When monoclinic ZrO2 (space group P21/c) with 6.25% Ge on the cation sublattice, the dopants stacked plane by plane in adjacent cation planes perpendicular to the c axis of the polar phase (Zr30Ge2O64 periodic cell, no epitaxial constraint, relaxed lattice) is calculated with PBEsol (remark: not checked against measurements), the pseudocubic short-axis length is 5.114 angstrom, the intermediate pseudocubic lattice parameter is 5.159 angstrom and the length of the longest pseudocubic cell edge is 5.324 angstrom.
We ran r²SCAN-D4//ωB97X-D3(BJ) on the gas-phase ion-pair formation e⁻ + isoprene → CH2CHCCH2⁺ + CH3⁻ + e⁻ (parent molecule: 2-methyl-1,3-butadiene) (remark: not checked against measurements) and found that its thermochemical onset at 0 K is 11.20 eV.
We ran r²SCAN with HSE06 band edges on Si-site Sr (SrSi) in zincblende GeSi (space group F-43m, #216) (remark: a charge may not be stable) and found that its minimum stable charge state is -2 e.
We ran optB86b-vdW on r²SCAN geometries on Ge on Al's site in Al3Sc (space group Pm-3m) (rich limits set by the pure elements or spontaneous vacancies, ignoring other compounds) (remark: not checked against measurements) and found that its heat of solution of bulk germanium at the Al-rich limit is 0.22 eV and its heat of solution of bulk germanium at the Sc-rich limit is -0.42 eV.
We ran HSE06 on r²SCAN geometries on an In atom (bonded to 4 O; to 5 O without the defect; 2.23 Å from the defect) at an O vacancy (charge 0; the missing O was bonded to 2 In and 1 Ga; nearest metals Ga at 1.6 Å, In at 2.0 Å, In at 2.2 Å, Ga at 3.0 Å and In at 3.5 Å) in In-Ga-O in the amorphous phase (In:Ga at. ratio 3:1) (remark: such values missed their lab check, which had only other elements; a learned potential made the glass) and found that its ¹¹⁵In NQCC (C_Q) is -231 MHz.
When the reaction HfCp2Cl2 → C10H9Cl2Hf* + H* (by C-H scission; HfCp2Cl2 = dichlorobis(cyclopentadienyl)hafnium) at a full inhibitor layer of butanethiol (bound by BuSH → C4H9* + S* + ½ H2; 2.7 per nm²) on clean (110) facet of W (1.48 nm² surface unit cell) is calculated with r²SCAN+rVV10 (remark: the inhibitors move aside, over an unknown barrier), the qB(reacting C, TS) from Bader charge analysis is -0.46 e and the qB(reacting H, TS) from Bader charge analysis is -0.14 e.
When an In atom (bonded to 6 O; 2.57 Å from the defect) at interstitial H (charge +1; as a hydroxyl; nearest metals In at 2.5 Å, In at 2.6 Å, In at 2.8 Å, Ga at 3.1 Å and In at 3.1 Å) in amorphous indium gallium zinc oxide with an atomic ratio of In:Ga:Zn = 4:1:1 is calculated with LAK on r²SCAN geometries (remark: such values missed their lab check, which had only other elements; a learned potential made the glass; the sign means little, as η is near 1), the ¹¹⁵In NQCC (C_Q) is 237 MHz.
When the reaction O-H* + Zr(NMe2)4 → O-Zr(NMe2)3* + HNMe2 (Zr(NMe2)4 = tetrakis(dimethylamido)zirconium) at a full inhibitor layer of (dimethylamino)trimethylsilane (bound by SiMe3(NMe2) + H* → SiC3H9* + C2H7N; 2.8 per nm²), less one molecule per cell, on amorphous SiO2 with 4.1 OH per 100 Å² of surface (lateral cell area 1.45 nm², under 10 Pa of gas) is calculated with transition-state theory on rev-vdW-DF2//r²SCAN+rVV10 (remark: not checked against measurements; from a constrained structure, not a true saddle; one patch of a glass that a learned potential made; the slab has a lower form; with estimated vibrations), the kB T² d ln k/dT for the reaction from the adsorbed state at 250 °C is 0.37 eV, the log10 of the surface reaction rate constant relative to the adsorbed state, k in s⁻¹, T = 250 °C is 6.3, the decadic logarithm of the reverse reaction rate constant, k in s⁻¹, at 250 °C is 1.8 and the log10 of the reaction probability per impingement at T = 250 °C is -7.2.